Task: estimate the ωB97X-D3(BJ) result for the transition state of the gas-phase ligand exchange Ir(EtCp)(CO)2 + Al(CH3)3 → Ir(CH3)(CO)2 + Al(EtCp)(CH3)2 (singlet pathway, elementary step 1 of 2).
Answer: imaginary frequency ν‡ (absolute value) 156 cm^-1 and Hirshfeld partial charge summed over the first reactant's atoms 0.21 e

Task: estimate the r2SCAN+rVV10 result for the reaction OH* + H* → H2O(g) (recombinative desorption) at an adatom and the nearest rest atom (N-H and Ga-OH) on (0001)-oriented GaN with a surface that is 2×2 reconstructed with N adatoms and otherwise covered by adsorbed hydrogen (1.05 nm² simulation cell) (remark: this method missed its lab check on barriers; the saddle may be that of another motion).
Answer: forward reaction barrier, E_a,fwd 2.60 eV

Q: What does rev-vdW-DF2//r2SCAN+rVV10 give for the reaction SiH2CH3* → SiH(CH3)* + H* (decomposition of an adsorbed fragment; the group's H moves to a surface Ge atom that is bonded to its site, and its Si atom bonds to a surface Ge atom that is bonded to its site) at neighbouring atoms of two dimers in one row (Ge-SiH2CH3 and Ge-H) on otherwise clean germanium (001)-(2×1) surface (2.56 nm² simulation cell) (remark: not checked against measurements; the reference surface relaxed to a lower form)?
A: The E_rxn to the product, at the best site located is 0.33 eV.

Task: estimate the HSE06 ΔSCF on r2SCAN+rVV10 geometries result for a C atom (in C6H16HfN2; bonded to 2 H, N and C; one of 2 alike) of the adsorbed product of the step O-H* + O-Hf(NEtMe)3* → (O)2Hf(NEtMe)2* + HNEtMe (earlier: Hf(NEtMe)4 binds at O-H and loses NEtMe as HNEtMe) on am-HfO2 with a surface OH concentration of 6.7 per nm² (areal coverage of 0.84 per square nanometer) (remark: its lab check passed, but had no case like this; one small patch, and a learned potential made the glass; the product may have lower forms).
Answer: E_B(C 1s) (adsorbate-free surface E_vac = 0, calibrated to one experimental line) 290.15 eV

Task: estimate the r²SCAN result for an Mo atom dissolved interstitially in amorphous GeSe (energetically preferred site of each cell, arithmetic mean over cells) (remark: not checked against measurements; a learned potential made the glass).
Answer: ε(+/2+) − E_v 0.20 eV and ε(0/+) − E_v 0.45 eV

Task: estimate the rev-vdW-DF2//r2SCAN+rVV10 result for the etch step (*O)3SiF + H2O(g) → (*O)2SiF(OH) + *OH (H2O breaking the Si-O back bond) on (10-10) α-quartz SiO2 bearing 7.6 vicinal OH groups per nm² (lateral cell size: 1.31 nm²) (remark: r2SCAN+rVV10 missed its lab check on barriers).
Answer: activation energy from the adsorbed state 1.50 eV, relative TS energy (separated reactants = 0) 0.74 eV and reverse activation energy 1.03 eV

Task: estimate the HSE06 on r2SCAN geometries result for an In atom (bonded to 6 O; 2.97 Å from the defect) at an O vacancy (charge +2; the missing O was bonded to 4 In; nearest metals In at 2.0 Å, In at 2.5 Å, In at 2.9 Å, In at 3.0 Å and Zn at 3.2 Å) in amorphous In-Zn mixed oxide with a molar In-to-Zn ratio of 5:1 (remark: such values missed their lab check, which had only other elements; a learned potential made the glass; includes a lasting rearrangement of the glass).
Answer: quadrupole coupling constant C_Q of ¹¹⁵In -299 MHz

Q: What does HSE06 give for O_i near the a-SiO2/a-InGaZnO4 interface (4.7 Å from interface 1 inside amorphous InGaZnO4, coordinated by 1 Ga + 1 In + 1 O in the +2 charge state and by 2 Ga + 2 In in the -2 state) (remark: one site in one model; a metastable level; the glass itself may hold the carrier; the defect moves or rebonds away from this site; its depth differs with its charge; this method missed its lab check; includes rebonding)?
A: The vertical defect level above the valence band edge of amorphous InGaZnO4, charge state +1 to 0 is 2.97 eV, the structural relaxation energy after vertical charging, q = +1 to q = 0 is 2.11 eV and the ΔQ between the relaxed geometries of charge states +1 and 0 is 18.4 amu^½ Å.